Computed values

monoclinic Sn2Pt2SSe7 (Cm), 2D slab, 2 ML by r2SCAN+rVV10 (remark: doubtful) → valence band maximum below the vacuum level 5.9 eV